Computed values

Sn4SbAs3S2Te8 [Cm] by HSE (remark: doubtful: it includes the strain energy of another functional's geometry) → energy of mixing from Sn2Sb2STe4 and Sn2As2STe4 in the P-3m1 structure 1.235 meV/atom